Simulation summary

Formula & Space group & Functional & Result \\
\hline
6H-perovskite LiBa3Os2O9 & - & r2SCAN & orbital-resolved DOS at E_F for Ba 5d (eV⁻¹ per Ba atom) 0.055; orbital-resolved DOS at E_F for Os 5d (eV⁻¹ per Os atom) 0.97; orbital-resolved DOS at E_F for O 2p (eV⁻¹ per O atom) 0.25 \\
tetragonal ScMo & P4/nmm, No. 129 & r2SCAN & orbital-resolved DOS at E_F for Sc 3d (eV⁻¹ per Sc atom) 0.61; orbital-resolved DOS at E_F for Mo 4d (eV⁻¹ per Mo atom) 0.49 \\
hexagonal UCoAl4 & P-62m, No. 189 & r2SCAN & orbital-resolved DOS at E_F for U 6d (eV⁻¹ per U atom) 0.30; orbital-resolved DOS at E_F for U 5f (eV⁻¹ per U atom) 1.65; orbital-resolved DOS at E_F for Co 3d (eV⁻¹ per Co atom) 0.41; orbital-resolved DOS at E_F for Al 3p (eV⁻¹ per Al atom) 0.13 \\
orthorhombic Ca2GeSi & Amm2, No. 38 & r2SCAN & orbital-resolved DOS at E_F for Ca 3d (eV⁻¹ per Ca atom) 0.39; orbital-resolved DOS at E_F for Ge 4s (eV⁻¹ per Ge atom) 0.030; orbital-resolved DOS at E_F for Ge 4p (eV⁻¹ per Ge atom) 0.20; orbital-resolved DOS at E_F for Si 3p (eV⁻¹ per Si atom) 0.20 \\
hexagonal Gd2Zn17 & P6_3/mmc, No. 194 & r2SCAN & orbital-resolved DOS at E_F for Gd 5d (eV⁻¹ per Gd atom) 0.67; orbital-resolved DOS at E_F for Gd 4f (eV⁻¹ per Gd atom) 0.036; orbital-resolved DOS at E_F for Zn 3d (eV⁻¹ per Zn atom) 0.006 \\
Hf3MoZn2 & Cmmm & r2SCAN & orbital-resolved DOS at E_F for Hf 5d (eV⁻¹ per Hf atom) 1.03; orbital-resolved DOS at E_F for Mo 4d (eV⁻¹ per Mo atom) 0.50; orbital-resolved DOS at E_F for Zn 3d (eV⁻¹ per Zn atom) 0.026 \\
CaLa3In2 & Pmma & r2SCAN & orbital-resolved DOS at E_F for Ca 3d (eV⁻¹ per Ca atom) 0.11; orbital-resolved DOS at E_F for La 5d (eV⁻¹ per La atom) 0.42; orbital-resolved DOS at E_F for La 4f (eV⁻¹ per La atom) 0.046; orbital-resolved DOS at E_F for In 5s (eV⁻¹ per In atom) 0.007; orbital-resolved DOS at E_F for In 5p (eV⁻¹ per In atom) 0.25 \\
rhombohedral Sc3Mg3Zn2 & R3m, No. 160 & r2SCAN & orbital-resolved DOS at E_F for Sc 3d (eV⁻¹ per Sc atom) 1.23; orbital-resolved DOS at E_F for Zn 3d (eV⁻¹ per Zn atom) 0.018 \\